Au_3 on Si(111):CH₃, one CH₃ per outermost Si atom, putative global minimum, unreacted with the surface
functional: rev-vdW-DF2
remark: the same calculation in r2SCAN+rVV10 missed its lab check; may include a change of the surface itself; an atom lies within the surface; includes the cost of raising sunken adatoms to the surface; the intact adatom is only metastable; rests on an intact structure that is metastable against reacting with the surface
energy released per atom when isolated adatoms aggregate into the cluster (positive if exothermic): 1.12 eV
reaction energy for cluster(N) → cluster(N−1) + isolated adatom, all adsorbed: 1.21 eV

4-atom tantalum cluster on the bare (0001) face of β-Si₃N₄, putative global minimum, unreacted with the surface
functional: HSE06+D3(BJ)//r2SCAN+rVV10
remark: the same calculation in r2SCAN+rVV10 missed its lab check; an atom lies within the surface; the intact adatom is only metastable; rests on an intact structure that is metastable against reacting with the surface; the surface is metastable, as it has a lower form
energy released per atom when isolated adatoms aggregate into the cluster (positive if exothermic): -0.50 eV